DFT results

Task: estimate the r2SCAN meta-GGA result for Au4Sb in Imma.
Answer: reflectivity (450 nm) 61 %, reflectivity (550 nm) 65 %, reflectivity (633 nm) 64 % and reflectivity (650 nm) 64 %

Task: estimate the r2SCAN meta-GGA result for BaAuF6 in C2/m.
Answer: magnitude of the spin contribution to the gold magnetic moment in the presence of SOC 0.37 μB

Task: estimate the r2SCAN meta-GGA result for infinite-layer SrCuO2 in P4/mmm.
Answer: average Bader volume per Sr atom 15.4 Å3, average Bader volume per Cu atom 12.0 Å3 and average Bader volume per O atom 12.6 Å3

Q: What does r2SCAN shifted to the HSE06 gap give for Cs2KAsO4 in P21/m?
A: The refractive index along the b axis at 589 nm is 1.66, the refractive index at 589 nm for light polarized at 19° to a is 1.66 and the principal refractive index at 589 nm (axis inclined 17° to c) is 1.67.